Simulation summary

When Ti₂NbVSi₄ (Pmmm) is calculated with PET-OMAD-S (machine-learned potential) (remark: without LO-TO splitting), the highest-frequency Γ mode without LO–TO splitting is 413 cm^-1. When Mg2TlIn (F-43m) is calculated with PET-OMat-S (machine-learned potential) (remark: without LO-TO splitting), the highest-frequency Γ mode without LO–TO splitting is 163 cm^-1. We ran PET-MAD-S 1.6 (machine-learned potential) on NbW₂Ge₆ (C222) (remark: without LO-TO splitting) and found that its highest-frequency Γ mode without LO–TO splitting is 263 cm^-1. We ran DFT (PBE) on chalcopyrite AgAlSe₂ (remark: without LO-TO splitting) and found that its highest-frequency Γ mode without LO–TO splitting is 343 cm^-1.